Computed values

* bare Mo(110) slab, full inhibitor layer of chlorotrimethylsilane (bound by SiMe3Cl → SiC3H9* + Cl*), 1.54 nm² periodic slab, molecular surface concentration 2.0 nm⁻²: r²SCAN+rVV10 (remark: its electronic state is in doubt) electronic work function (eWF) 3.57 eV
* amorphous In-Ga mixed oxide with a molar In-to-Ga ratio of 3:1, Ga atom (bonded to 4 O; 3.90 Å from the defect) at an O vacancy holding one H (charge -1; as H on metal; the missing O was bonded to 3 In and 1 Ga; nearest metals Ga at 1.3 Å, In at 1.7 Å, In at 2.6 Å, In at 2.6 Å and In at 3.7 Å): LAK on r²SCAN geometries (remark: such values missed their lab check; a learned potential made the glass; metals trap two of the electrons, and in HSE06 such forms are almost never as stable as charge +1) ⁷¹Ga quadrupole coupling constant (C_Q) -14.5 MHz
* Ge + Rh system (two neutral atoms in free space), zero of energy at infinitely separated atoms, lowest electronic state obtained: scalar-relativistic r²SCAN (remark: not checked against measurements) potential energy of interaction with the atoms 0.7 Å apart 652.6 eV, potential energy of interaction with the atoms 0.8 Å apart 397.0 eV, potential energy of interaction with the atoms 0.9 Å apart 248.2 eV, potential energy of interaction with the atoms 1 Å apart 156.4 eV, potential energy of interaction with the atoms 1.1 Å apart 97.43 eV, potential energy of interaction with the atoms 1.2 Å apart 59.02 eV
* O_i defect in amorphous Ga-Zn oxide, cation ratio Ga:Zn = 1:5, site where the 0 charge state forms a peroxide anion, each O coordinated to two Zn, at 1.99 and 2.02 Å for one O and 2.05 and 2.12 Å for the other: DD-PBE0 (remark: a learned potential made the glass; not checked against measurements, and a related check on crystals missed; one site in one model) (2-/0) thermodynamic transition level below the conduction band edge 1.69 eV, (2-/0) thermodynamic transition level above the valence band edge 1.87 eV
* low-density a-InGaZnO₄ model with ρ = 5.53 g·cm⁻³, Zn atom (bonded to 5 O at 1.86 to 2.47 Å), no defects, quench #3: r²SCAN (remark: such values missed their lab check; a learned potential made the glass) C_Q (e²qQ/h) of ⁶⁷Zn -37.8 MHz, asymmetry parameter of the nuclear quadrupole interaction 0.62
* amorphous mixed oxide of indium, gallium and zinc in the atomic proportions 5:1:6, O atom (bonded to 2 In and 2 Zn at 1.95 to 2.27 Å), no defects, quench #1: HSE06 on r²SCAN geometries (remark: such values missed their lab check; a learned potential made the glass) ¹⁷O QCC (C_Q) 1.16 MHz
* Al(OMe)3 adsorbed on α-cristobalite SiO2(101) with 4.9 single silanols per nm², adsorbed without dissociation, 0.61/nm²: rev-vdW-DF2//r²SCAN+rVV10 (remark: the same calculation in r2SCAN+rVV10 missed its lab check; counts from the monomer, though the vapour can be largely dimers) energy of adsorption, negative when adsorption is favorable -1.75 eV
* gaseous Zn(OtBu), name: (tert-butoxo)zinc: PBE0-D3(BJ)//ωB97X-D3(BJ) (remark: not checked against measurements) vertical ionization energy 8.11 eV, vertical electron affinity 1.39 eV, adiabatic electron affinity 1.61 eV, vertical detachment energy of the anion 1.82 eV
* wurtzite-structure AlN with 33.3% of its cation sites occupied by In, (0001) epitaxial film, -3% biaxial strain, alloy modeled by one Al₃₂In₁₆N₄₈ SQS: r²SCAN+rVV10 (remark: this method missed its lab check) thickness-mode electromechanical coupling coefficient kt² 2.1 %
* Al₃Ti intermetallic [I4/mmm], tetragonal D0_22, Ti excess of 0.2 at.%: RPBE + transition-state theory with r²SCAN vibrations (remark: the same calculation in r2SCAN missed its lab check on diffusion in compounds) activation energy for net-transport (non-tracer) diffusion of whole formula units in the basal plane at 300 °C 2.79 eV, log10[Df.u. (cm² s⁻¹)] for net mass transport, not tracer diffusion, at 100 °C, ⊥ c -40.4, log10[Df.u. (cm² s⁻¹)] for net mass transport, not tracer diffusion, at 300 °C, ⊥ c -27.2, log10[Df.u. (cm² s⁻¹)] for net mass transport, not tracer diffusion, at 400 °C, ⊥ c -23.6
* MgO/BeO superlattice (rock salt, (110) orientation), 7 and 1 cation planes in turn, stress-free, space group Pm, pseudocubic axes a ≤ b, single domain at 0 K and fixed strain: r²SCAN+rVV10 with PBEsol's Born charges and ε∞ (remark: not checked against measurements; r2SCAN+rVV10 misses the rise in permittivity seen in real (Be,Mg)O films) minimum principal static relative permittivity 8.90, second-largest principal static dielectric constant 9.17, max. principal static k-value 9.90
* the gas-phase ion-pair formation e⁻ + ZrCl2I → ZrClI⁺ + Cl⁻ + e⁻: B2GP-PLYP-D3(BJ)//ωB97X-D3(BJ) (remark: not checked against measurements) thermochemical threshold Eth(0 K) 8.82 eV
* reaction Co(acac)2(g) + 2 SiH3N(CH3)2(g) → CoSi2(s) + 2 CH3NCH2(g) + 3 C2H2(g) + 4 CO(g) + 8 H2(g), acac: acetylacetonate: optB88-vdW//rev-vdW-DF2 (remark: this method missed its lab check, putting depositions too far uphill) E_elec(products) − E_elec(reactants) 14.33 eV, ΔG at 200 °C with each gas at 1 bar 3.16 eV, ΔG at 300 °C with each gas at 1 bar 1.22 eV, ΔG at 400 °C with each gas at 1 bar -0.73 eV
* reaction Rh(EtCp)(CO)2(g) → Rh(s) + cyclo[C(CHCH3)CHCHCHCH](g) + 2 CO(g) + 1/2 H2(g): r²SCAN+rVV10//rev-vdW-DF2 (remark: this method missed its lab check, putting depositions too far uphill) E_elec(products) − E_elec(reactants) 2.80 eV, ΔG at 200 °C with each gas at 1 bar 0.80 eV, ΔG at 300 °C with each gas at 1 bar 0.44 eV, ΔG at 400 °C with each gas at 1 bar 0.08 eV
* wurtzite GaN with 16.7% Zn and 16.7% Hf on the cation sublattice, 0 GPa, one Ga₃₂Zn₈Hf₈N₄₈ quasirandom supercell, lowest of the unconstrained ferroelectric switching paths found, 48 formula units: HSE06 on r²SCAN+rVV10 geometries (remark: not checked against measurements) barrier height for polarization switching 77.0 meV per formula unit
* β-Si₃N₄(0001) surface with OH and NH densities of 6.0 and 6.0 nm⁻², respectively, reaction O-[C3H9Si]* + HfCl4 → O-HfCl3* + [C3H9Si]Cl at a full inhibitor layer of (dimethylamino)trimethylsilane (bound by SiMe3(NMe2) + H* → SiC3H9* + C2H7N; 2.0 per nm²), less one molecule per cell,, cell footprint 1.50 nm²: rev-vdW-DF2//r²SCAN+rVV10 (remark: not checked against measurements; the slab has a lower form) ETS relative to the separated reactants 1.77 eV, energy barrier with respect to the adsorbed state 3.37 eV, energy of the adsorbed products relative to the separated reactants 0.00 eV, ΔE_rxn (separated reactants → separated products) 0.55 eV
* otherwise H-covered Si(001)-2×1, reaction BCl3(g) → BCl2* + Cl* (dissociative adsorption; BCl2 goes to the Ge atom and Cl to the Si atom) at the two atoms of one dimer (bare Si and bare Ge), 2.36 nm² cell: r²SCAN+rVV10 (remark: this method missed its lab check on barriers; no saddle was found) Ea (relative to the path's starting point) 0.00 eV
* Al₀.₆₇Sc₀.₃₃N:Y (8.33 cat%), layered hexagonal structure with the layers fixed flat, epitaxially strained to the (0001) plane of the wurtzite phase at -1% biaxial strain, single Al₂₈Sc₁₆Y₄N₄₈ SQS: HSE06 on r²SCAN+rVV10 geometries (remark: not checked against measurements) E_VBM − E_VBM(wurtzite film), aligned at the anions 1.31 eV, bottom of the conduction band relative to that in the wurtzite film after aligning at the anion sites -0.86 eV
* non-crystalline SiO₂ with 1 mol of OH per 6 mol of Si (simulation cell Si₃₆O₇₅H₆), reaction Si-OH + HCl → Si-Cl + H2O of one molecule with one Si-OH bond, at one 1.62 Å bond picked for a low transition state, with the attacked Si bonded to 4 O, and the leaving O to 1 H and 1 Si at an angle of 118° to the bond, with the molecule beside it, before it reacts: r²SCAN+rVV10 (remark: the glass is a bond-switching model) d(Si–O) between the attacked and leaving atoms 1.64 Å, d(Si–Cl) between the attacked atom and the Cl from the molecule 4.64 Å, d(Cl_molecule–H_transferred) 1.30 Å, O(leaving)–H(transferred) distance 1.91 Å
* bare NiAl(110) surface, F atom (bonded to Al of the surface; one of 2 alike) of reacted SF6 (split into F3S (on Ni) and 3 × F (on Al)), θ = 1.08 nm⁻²: PBEsol ΔSCF on r²SCAN+rVV10 geometries (remark: not checked against measurements; other products may be lower) F 1s XPS chemical shift referenced to F bonded to S in the free SF₆ molecule after addition of the adsorbate-free surface's work function -6.43 eV
* amorphous MoO₃ surface bearing 4.1 OH groups per square nanometer, a model of the native oxide on Mo metal, reaction MoCl5 → MoCl4* + Cl*, cell footprint 1.46 nm², gas pressure set to 10 Pa: transition-state theory on rev-vdW-DF2//r²SCAN+rVV10 (remark: this method missed its lab check on sticking probabilities; an upper limit; from a constrained structure, not a true saddle; one patch of a glass that a learned potential made; with estimated vibrations) log10 of the rate constant from the adsorbed state in s⁻¹ at 250 °C 9.9
* Ce-doped polar orthorhombic (Pca2_1) ZrO₂ with Ce on 12.5% of cation sites, the dopants filling adjacent cation planes normal to the polar phase's c axis in turn, stress-free Zr₂₈Ce₄O₆₄ cell, monodomain, 1 = long axis, 3 = polarization direction with fluorite as the nonpolar reference: r²SCAN (remark: not checked against measurements) elastic constant C11 323 GPa, elastic constant C22 378 GPa, elastic constant C33 374 GPa, elastic constant C23 131 GPa, elastic constant C13 103 GPa, elastic constant C12 132 GPa
* SiO2 on the polar faces of 4H-SiC (model 4), O atom (bonded to 2 Si at 1.64 Å with an angle of 131°; 3.1 Å from the defect's centre; 0.9 Å into the amorphous SiO2 from the interface at the Si face (0001) of 4H-SiC) at a regular C-C bond with added H (charge 0; spin moment 1 μB; 1.0 Å into the 4H-SiC from the interface at the Si face (0001) of 4H-SiC) in a stack: r²SCAN ΔSCF on HSE06 geometries (remark: atoms' shifts narrowly missed their lab check; one small model of the interface; the mean of any spin-split line; the passivant doesn't stay bonded at the defect; the named bond stays whole, and another breaks) O 1s chemical shift from the average binding energy in the bulk-like region of the amorphous SiO₂ in the absence of the defect -0.81 eV
* rs-AlN with 12.5 cation% Mg and 12.5 cation% Hf, cell and ions relaxed to zero stress, single Al₃₆Mg₆Hf₆N₄₈ SQS cell: r²SCAN+rVV10 (remark: this method missed its lab check) energy relative to the wurtzite phase 153.7 meV per formula unit
* gaseous AsFBr⁺, singlet, cation of: bromofluoroarsenic: ωB97X-D3(BJ) zero-point energy 0.088 eV
* YAG (Y₃Al₅O₁₂), Clᵢ defect: HSE (remark: a lower state may be missing; the host's gap may be too narrow; the guest may have taken a host atom's site; this method missed its lab check) (2+/3+) thermodynamic transition level above the valence band edge 0.94 eV, (2+/3+) thermodynamic transition level below the conduction band edge 5.35 eV, (+/2+) thermodynamic transition level above the valence band edge 1.48 eV, (+/2+) thermodynamic transition level below the conduction band edge 4.81 eV, (-/+) thermodynamic transition level above the valence band edge 2.87 eV, (-/+) thermodynamic transition level below the conduction band edge 3.42 eV
* rutile SnO₂, N_O defect, charge q = 0, spin moment 1 μB, n_def = 1×10²⁰ cm⁻³, orientationally averaged: HSE06 (partly with r²SCAN force constants) + T-matrix and Boltzmann transport (remark: the same calculation in r2SCAN missed its lab check; leaves out scattering by the defect's spin or reorientation) lattice thermal conductivity at room temperature with a boundary scattering length of 20 nm 12.1 W/m·K, lattice thermal conductivity at room temperature with a boundary scattering length of 100 nm 23.4 W/m·K, lattice thermal conductivity at room temperature with a boundary scattering length of 1000 nm 37.1 W/m·K
* the aqueous conversion of [Ca(NH3)(OH)(H2O)4]⁺ (octahedral, singlet) to [Ca(NH3)(OH)(H2O)3]⁺ (trigonal bipyramidal, singlet), balanced by liquid water: ωB97M-V/SMD//B3LYP-D4 with no outer waters (remark: not checked against measurements) standard Gibbs energy difference (products − reactants) at 25 °C 17.1 kJ/mol
* (110)-twinned MnP-type NiSi with Ni replaced by Ti at the twin boundary, solute coverage 2.94 atoms/nm²: r²SCAN shortest Ti-Si contact 2.45 Å, shortest Ti-Ni contact 2.49 Å, Q_Bader of solute Ti 1.29 e, additional expansion perpendicular to the boundary plane vs. the clean boundary 0.19 Å
* gas-phase ion-pair formation e⁻ + InMe(OMe) → InMe⁺ + OCH3⁻ + e⁻: r²SCAN-D4//ωB97X-D3(BJ) (remark: not checked against measurements) thermochemical threshold Eth(0 K) 7.76 eV
* bare RuAl(110), surface Ru atom (bonded to 6 Al and 4 Ru, and to W of the adsorbate; 0.1 Å above the adsorbate-free surface's top heavy atom) beside reacted WF6 (split into F4W (on Al and Ru) and 2 × F (on Al and Ru)), coverage 1.00 per nm²: PBEsol ΔSCF on r²SCAN+rVV10 geometries (remark: its lab check passed, but had no case like this; other products may be lower) ΔEB(Ru 3d5/2) relative to the substrate line 0.72 eV
* the reaction cyclo[CH(SiH)CHCHCHCH]* → cyclo[CH(Si)CHCHCHCH]* + H* on Ru/Si-terminated CsCl-type RuSi(110): harmonic transition-state theory on RPBE//rev-vdW-DF2 log10(kf/s⁻¹) at 200 °C 5.5, log10(kf/s⁻¹) at 300 °C 6.9, log10(kf/s⁻¹) at 400 °C 7.9, log10 of the reverse reaction rate per site in s⁻¹ at unit coverages and 300 °C 10.4